DFT results

- monoclinic Cu₄Rh₂NiAl₇ (C2/m, monoclinic): SOGGA (remark: doubtful: it includes the strain energy of another functional's geometry) heat of formation -0.54 eV/atom